Computed values

ZnNiBi₂ (P3̄m1) by r2SCAN meta-GGA → calculated band gap 0.00 eV
W₃MoSe₆Te₂ (Pmm2), +1% uniaxial strain along [001] by PBE+D3(BJ) → calculated band gap 0.73 eV
CoNiSi₂ (P2₁), +1% uniaxial strain along [001] by GGA-PBE → calculated band gap 0.00 eV
SnGe₇Si₂ (R3m) by optB88-vdW → calculated band gap 0.00 eV
SbTaBr₈ (P2/m) by HSE06@PBE → calculated band gap 1.16 eV
Na₂NiO₂ (Immm) by B3LYP → calculated band gap 3.62 eV
GeIn₂S₂Te₂, 2D sheet by GGA-PBEsol → calculated band gap 0.00 eV
Sn₂SSe₃ (P3̄m1) by HSE06@PBE (remark: doubtful: the k-points may have missed a band edge, or a crossing of bands) → calculated band gap 1.31 eV